Crystal & Space group & System & Method & S (300 K, doping 1e+18 cm⁻³) [μV/K] & S (300 K, doping 1e+19 cm⁻³) [μV/K] & S (300 K, doping 1e+20 cm⁻³) [μV/K] & S (300 K, doping 1e+21 cm⁻³) [μV/K] \\
\hline
orthorhombic strontium indium aluminum sulfide Sr$_2$InAlS$_5$ & Cmc2$_1$ & electrons in the conduction band & HSE06+SOC & -368 & -182 & -75 & -51 \\